Computed values

Within AM05, the (010) surface of CoFe2 (space group #69) (6.0 Å slab) (remark: doubtful: it includes the strain energy of another functional's geometry) is found to have a surface energy of 3.03 J/m2.
GeSb2Te4 (GST124) (space group #160) was studied in HSE06, where its calculated band gap equals 0.43 eV.
GaScO3 (space group #161) was studied in PBE, where its volume equals 11.0 Å³/atom.
Within PBEsol, SiGe2S6 (space group #5) is found to have a mean distance from Si to its 4 nearest neighbours of 2.144 Å and a mean distance from Ge to its 4 nearest neighbours of 2.241 Å.
LiAgBe2P2 (space group P4mm) was studied in PBE, where its density equals 3.890 g/cm³, its mean distance to the nearest neighbour equals 2.346 Å, its mean distance from Li to its 9 nearest neighbours equals 2.817 Å and its mean distance from Ag to its 9 nearest neighbours equals 2.864 Å.
The (110) surface of anatase-type zirconium dioxide (space group #141) (4.2 Å slab) was studied in PBE, where its electron affinity equals 2.33 eV. When ZrO2 (phase not stated) is measured, the electron affinity is 2.4 eV.
Within PBE, the Ga(Al) defect in AlCuNiMo (space group #47) (12.5% Ga-doped) is found to have a density of states within about 0.4 eV of the Fermi level of 0.960 states/eV per atom.
Within LDA, the (100) surface of arsenopyrite iron arsenic sulfide (5.2 Å slab) (remark: doubtful) is found to have a surface energy of 1.42 J/m2.